Simulation summary

[transition-state theory on rev-vdW-DF2//r2SCAN+rVV10 (no better than guessing on published processes)] bare Mo(110) vs. a-SiO2 (4.1 OH/nm²), initial uptake of tricarbonyl(trimethylenemethane)ruthenium after the inhibitor acetylacetone (enol) (100 Pa; a full layer wherever it stays), gas-phase precursor at a pressure of 10 Pa (remark: this method missed its lab check on sticking probabilities; first steps on ideal surfaces, not a film's selectivity; one patch of a glass that a learned potential made; the reference surface relaxed to a lower form; the slab has a lower form; this approach missed its lab check on selectivity; uptake on Mo(110) may be too high): log10 of the uptake rate on Mo(110) over that on SiO2 (150 °C) = -27.1